Ba2Rh2Zn (R-3m), -0.8% biaxial strain in the (0001) plane
functional: PET-OMat-S (machine-learned potential)
remark: without LO-TO splitting
highest phonon wavenumber at q = 0 (without LO–TO splitting): 209 cm^-1

anti-CdI2-type dititanium monoxide, +2% uniaxial strain along [1-100], other dimensions held
functional: SevenNet-l3i5 (machine-learned potential)
remark: without LO-TO splitting
highest phonon wavenumber at q = 0 (without LO–TO splitting): 377 cm^-1